Compound; System; Functional; Remark; Result
amorphous InGaZnO4 of low density (4.75 g/cm³); "Zn atom (neighbours O at 1.84, 1.86 and 1.89 Å; nearest metal Zn at 2.71 Å; 2.8 Å from the defect) at an O vacancy (charge +2; the missing O was bonded to 1 Ga and 2 Zn; nearest metals Ga at 2.5 Å, Zn at 2.8 Å, Zn at 2.9 Å, In at 3.0 Å and Ga at 3.7 Å)"; r²SCAN; "such values missed their lab check; a learned potential made the glass"; "quadrupole coupling C_Q of ⁶⁷Zn 57.5 MHz; field-gradient asymmetry η 0.19"
amorphous In-Ga-Zn oxide (In:Ga:Zn = 1:2:1); "O atom (neighbours Ga at 1.88 Å (which has 5 O), Zn at 1.89 Å (3 O), Zn at 2.11 Å (4 O), In at 2.36 Å (6 O); 2.41 Å from the defect) at an O vacancy holding one H (charge +1; as H on metal; the missing O was bonded to 1 Ga and 3 Zn; nearest metals Zn at 1.7 Å, Zn at 1.9 Å, Zn at 2.1 Å, Ga at 2.7 Å and In at 3.5 Å)"; r²SCAN; "not checked against measurements; a learned potential made the glass; without the cell's charged background, about 0.2 eV higher per unit of positive charge; with the core hole its sign may differ"; "initial-state O 1s binding-energy shift (relative to its element's mean in the defect-free film) -0.06 eV; initial-state O 1s binding-energy shift (relative to the same atom without the defect) 0.81 eV"
3-atom Rh cluster on chlorinated monoclinic HfO2(-111), with 2.3 terminal Cl and 6.9 bridging Cl per nm²; lowest-energy configuration found, surface reaction allowed; rev-vdW-DF2; "the same calculation in r2SCAN+rVV10 missed its lab check; may include a change of the surface itself; an atom lies within the surface; it reacts with the surface, and a lower structure may well be missing"; binding energy per atom against isolated adatoms (positive if bound) 0.89 eV
SnSe₂ (top)/HfSe₂ (bottom) bilayer with antiparallel alignment and AbC AcB stacking; sites labeled bottom to top, uppercase for anions and lowercase for cations, strained to the same lattice parameter; HSE06 on r2SCAN+rVV10 geometries; not checked against measurements; "valence band maximum relative to the vacuum above (at Γ) -6.184 eV; share of the valence band maximum on layer 1 from the bottom 99 %; share of the valence band maximum on layer 2 from the bottom 1 %; conduction band minimum relative to the vacuum above (at M) -5.031 eV; share of the conduction band minimum on layer 1 from the bottom 2 %; share of the conduction band minimum on layer 2 from the bottom 98 %"
O–S pair (neutral atoms, isolated); lowest-energy state found, with respect to the isolated atoms; scalar-relativistic Hartree-Fock; not checked against measurements; "interaction energy (0.35 Å apart) 869.1 eV; interaction energy (0.4 Å apart) 619.4 eV; interaction energy (0.45 Å apart) 457.2 eV; interaction energy (0.5 Å apart) 348.6 eV; interaction energy (0.6 Å apart) 216.6 eV; interaction energy (0.7 Å apart) 126.4 eV"
dissociation of adsorbed CHCHC into adsorbed CHC and CH on the Si-terminated (112) surface of tetragonal MoSi₂; -; rev-vdW-DF2; a much lower path may exist; "C-C distance in the transition state (breaking bond) 2.09 Å; magnitude of the transition state's imaginary frequency (rigid slab) 366 cm-1; net Bader charge on the adsorbate in the transition state -3.60 e; zero-point correction to the forward barrier -0.10 eV"
the aqueous conversion of [Al(C4H4O4)(H2O)5]⁺ (octahedral, singlet, ligand bound by 1 carboxyl O) to [Al(C4H4O4)(H2O)4]⁺ (octahedral, singlet, ligand bound by 2 carboxyl O); "balanced by liquid water; ligand, in any protonation state: succinate"; PBE0-D3(BJ)/SMD//B3LYP-D4 with no outer waters; not checked against measurements; standard Gibbs energy change at 25 °C 8.4 kJ/mol
gas-phase dissociative electron attachment e⁻ + AsCl2(OtBu) → AsCl2 + OtBu⁻; -; PBE0-D3(BJ)//ωB97X-D3(BJ); not checked against measurements; thermochemical threshold energy at 0 K 1.32 eV
bromellite (beryllium oxide); Ta on the Be site (Ta_Be); DD-RSH-CAM; "spin-orbit coupling matters here, and is left out; less sure for a partly filled d or f shell; the host's gap may be too wide"; "transition level above valence band (+3/+2) 4.57 eV; transition level below conduction band (+3/+2) 7.11 eV; transition level above valence band (+2/+1) 5.72 eV; transition level below conduction band (+2/+1) 5.95 eV; transition level above valence band (+1/0) 8.19 eV; transition level below conduction band (+1/0) 3.48 eV"
the reaction TiBr3* → TiBr2* + Br* on Si-terminated C54-TiSi2(111); -; harmonic transition-state theory on optB88-vdW//rev-vdW-DF2; the same calculation in rev-vdW-DF2 missed its lab check on barriers; "log10 of the forward rate constant in s⁻¹ (200 °C) 11.4; log10 of the forward rate constant in s⁻¹ (300 °C) 11.5; log10 of the forward rate constant in s⁻¹ (400 °C) 11.6; log10 of the backward rate constant in s⁻¹ (300 °C, per site at unit coverages) 11.0"
gas-phase reaction [Mo(OH)5]2 → 2 Mo(OH)5; -; ωB97M-V//PBE0-D3(BJ); "not checked against measurements; a ground state's spin is unsure"; "dissociation enthalpy at 298 K 80.5 kJ/mol; Gibbs energy of reaction at 298 K and 1 bar 15 kJ/mol; Gibbs energy of reaction at 500 K and 1 bar -30 kJ/mol; Gibbs energy of reaction at 700 K and 1 bar -73 kJ/mol"
CuCl2(001); reaction Cu(CH3CN)* + 2 Cl* → Cu vacancy + CuCl2(CH3CN)(g) at a top Cu atom (originally bonded to 4 Cl), 1.67 nm² cell; RPBE//r2SCAN+rVV10; "not checked against measurements; a lower magnetic state may exist; a state may be metastable; another spin state is close in energy; includes a change of distant moments; its electronic state is in doubt"; desorption energy of the etch product 0.43 eV